Calculated properties

formula, system, functional, remark, avg. ICOHP(Si–Si) of intact backbonds before modification (lifted surface Si bound to 3 added Cl) [eV], "avg. ICOHP, intact back bonds to Si (modified surface, lifted surface Si bonded to 3 added Cl) [eV]"
"initially bare Si(111), with adatoms and rest atoms (2×2), after adsorbing 11.7 Cl per nm²", 1.53 nm² cell, r²SCAN+rVV10, "a rebuilt layer, which a real surface needn't reach; from a provisional projection", -4.29, -4.99